DFT results

At the r2SCAN+rVV10 level, GdH2Cl in R-3m shows a magnetic moment per atom of 0.00 μ_B/atom.
According to DFT-r2SCAN, Ag2PS3 in P212121 has a density of states effective mass for electrons of 1.2 m_e, a 300 K effective density of conduction-band states NC of 3.4e+19 cm⁻³, an energy difference between the first and second conduction bands of 0.00 eV, an effective mass (holes) of 2.4 m_e, a hole DOS effective mass of 6.3 m_e and an effective density of states for holes at T = 300 K of 4e+20 cm⁻³.
According to DFT-r2SCAN, Gd5O4(TeO3)2Cl3 in C2/m, no. 12 has a Te 5p PDOS per atom integrated over occupied states of 1.9, a band center ε_5p − E_VBM of occupied Te states of -4.32 eV, a Cl 3p PDOS per atom integrated over occupied states of 5.5, a band center ε_3p − E_VBM of occupied Cl states of -1.62 eV, an O 2p PDOS per atom integrated over occupied states of 4.9 and a band center ε_2p − E_VBM of occupied O states of -2.17 eV.
At the r2SCAN + SOC level, K3NaZn2F8 in P-3m1 shows a spin splitting of the valence band of 0.00 meV, a valence-band spin-splitting coefficient α of 0.00 eV Å, a spin splitting of the conduction band of 0.00 meV and a spin-splitting coefficient αCB of 0.00 eV Å.
According to DFT-r2SCAN, Zr2RhIr in Cmcm, no. 63 has a Zr 4d PDOS per atom integrated over occupied states of 2.9, a centroid of the occupied Zr 4d PDOS (EF = 0) of -2.97 eV, a Rh 4d PDOS per atom integrated over occupied states of 8.3, a centroid of the occupied Rh 4d PDOS (EF = 0) of -3.00 eV, an Ir 5d PDOS per atom integrated over occupied states of 8.0 and a centroid of the occupied Ir 5d PDOS (EF = 0) of -3.28 eV.
At the DFT-r2SCAN level, LaYCu2As4 in P4mm, no. 99 shows an ωp of 5.22 eV, a root mean square (RMS) electron velocity on the Fermi surface of 10.6 ×10⁵ m/s, a ρλ of 21.3 ×10⁻¹⁶ Ω m², a minimum plasma frequency of 0.99 eV, a highest plasma frequency ωp in any direction of 6.35 eV and a figure of merit ρλ along the optimal transport axis of 14.4 ×10⁻¹⁶ Ω m².
At the r2SCAN shifted to the HSE06 gap level, Gd3Bi2O8 in Cm shows a RI at 589 nm (along b) of 1.73, a n (λ = 589 nm, E at 42° to c) of 2.11 and an index of refraction at 11° to the a-axis for a wavelength of 589 nm of 2.38.
According to DFT-r2SCAN, NbPd3Zn2 in P4/mmm, no. 123 has a volume of 14.6 Å³ per atom.
According to DFT-r2SCAN, Cu6In in R-3, no. 148 has a 11 component of the elastic stiffness tensor in Voigt notation of 219 GPa, a 12 component of the elastic stiffness tensor in Voigt notation of 106 GPa, a 13 component of the elastic stiffness tensor in Voigt notation of 82.4 GPa, a 33 component of the elastic stiffness tensor in Voigt notation of 233 GPa, a 44 component of the elastic stiffness tensor in Voigt notation of 28.4 GPa and a 14 component of the elastic stiffness tensor in Voigt notation of 17.6 GPa.
At the DFT-r2SCAN level, Mg3NiRh2Zn3 in P-62m, no. 189 shows a volume of 14.8 Å³ per atom.
At the r2SCAN+rVV10 level, NaNbTe2 in P6_3/mmc, no. 194 shows an E(VB) − E(VB−1) of 0.00 eV.
At the r2SCAN+U+rVV10 level, K4Cr3Cl10 in I4/mmm, no. 139 shows an average K Bader charge of 0.88 e, an average Cr Bader charge of 1.38 e and an average Cl Bader charge of -0.77 e.
According to DFT-r2SCAN, TaV5Cr6 in Cmmm, no. 65 has an average Ta Bader charge of 0.04 e, an average V Bader charge of 0.48 e and an average Cr Bader charge of -0.41 e.
According to r2SCAN+rVV10, MgH2P2O6·4H2O in P-1, no. 2 has a computed minimum direct band gap of 6.44 eV.
At the DFT-r2SCAN level, La2Au7Al12 in P-3, no. 147 shows an ωp of 3.99 eV, a root mean square (RMS) electron velocity on the Fermi surface of 5.84 ×10⁵ m/s, a ρλ of 19.1 ×10⁻¹⁶ Ω m², a minimum plasma frequency of 3.44 eV, a highest plasma frequency ωp in any direction of 4.90 eV and a figure of merit ρλ along the optimal transport axis of 13.5 ×10⁻¹⁶ Ω m².
At the DFT-r2SCAN level, palladium(II) selenate (PdSeO4) in C2/c, no. 15 shows a Pd 4d PDOS per atom integrated over occupied states of 8.5, a band center ε_4d − E_VBM of occupied Pd states of -1.43 eV, a Se 4p PDOS per atom integrated over occupied states of 1.4, a band center ε_4p − E_VBM of occupied Se states of -7.06 eV, an O 2p PDOS per atom integrated over occupied states of 4.8 and a band center ε_2p − E_VBM of occupied O states of -4.14 eV.
At the DFT-r2SCAN level, Y3PtAg2 in P-3m1, no. 164 (remark: metallic, and in good metals electrons carry most of the heat) shows a Pugh ratio (K/G) of 2.64, a longitudinal wave speed cL of 3.99 km/s, a shear-wave speed cs of 2.00 km/s, a mean acoustic wave velocity of 2.25 km/s, a Debye temperature (ΘD) of 236 K and a minimum lattice thermal conductivity of 0.55 W/(m K).
At the DFT-r2SCAN level, Rh3PtB in C2/m, no. 12 shows a ΔHf of -0.14 eV per atom.
According to DFT-r2SCAN, calcium bismuth tantalate (CaBi2Ta2O9) in C2/m, no. 12 has an effective electron mass in the a direction of 0.32 m_e and a me* along b of 0.32 m_e.
At the DFT-r2SCAN level, FeRh2Cu in P4/mmm, no. 123 shows an ωp of 3.95 eV, a root mean square (RMS) electron velocity on the Fermi surface of 3.19 ×10⁵ m/s, a ρλ of 11.4 ×10⁻¹⁶ Ω m², a minimum plasma frequency of 1.64 eV, a highest plasma frequency ωp in any direction of 4.69 eV and a figure of merit ρλ along the optimal transport axis of 8.11 ×10⁻¹⁶ Ω m².
At the DFT-r2SCAN level, V2CSb in R-3m, no. 166 shows a Sb 5p PDOS per atom integrated over occupied states of 3.5 and a centroid of the occupied Sb 5p PDOS (EF = 0) of -3.97 eV.
According to r2SCAN+rVV10, Sr8AuN2 in C2/m, no. 12 has an average atomic basin volume of strontium from Bader analysis of 44.2 Å^3, an average atomic basin volume of gold from Bader analysis of 59.7 Å^3 and an average atomic basin volume of nitrogen from Bader analysis of 29.6 Å^3.
At the DFT-r2SCAN level, Ba2MgPt3Sn4 in P-4m2, no. 115 shows a Ba 5p PDOS per atom integrated over occupied states of 6.0, a centroid of the occupied Ba 5p PDOS (EF = 0) of -13.36 eV, a Pt 5d PDOS per atom integrated over occupied states of 9.2, a centroid of the occupied Pt 5d PDOS (EF = 0) of -3.15 eV, a Sn 5s PDOS per atom integrated over occupied states of 1.6 and a centroid of the occupied Sn 5s PDOS (EF = 0) of -7.41 eV.
According to DFT-r2SCAN, Mg3Pd3Ga in R-3m, no. 166 has a ΔHf of -0.61 eV per atom.